Simulation summary

hexagonal Y₃Ag₂In₃ in P-62m | r2SCAN | width of hyperbolic range 0.00 eV | mean interband ε2 from 800 to 2500 nm 31
orthorhombic La₃Cu₂Sn₇ in Cmmm | r2SCAN | width of hyperbolic range 0.00 eV | mean interband ε2 from 800 to 2500 nm 52